Computed values

Ca₂AsH [P4/nmm], (100)-oriented surface, d_slab = 10.9 Å
functional: PBEsol
electron affinity (EA): 1.93 eV

Hg₂Zn₂SeTe₃ [P3m1], (112̄0)-oriented surface, d_slab = 10.9 Å
functional: PBEsol
electron affinity (EA): 4.28 eV

Hg₄ZnSe₂Te₃ [R3m], (112̄0)-oriented surface, d_slab = 8.9 Å
functional: HISS
electron affinity (EA): 4.12 eV

Al5P2Sb3 [R3m], (11-20) surface, 4.2 Å film
functional: rMS-RPBEl
electron affinity (EA): 3.51 eV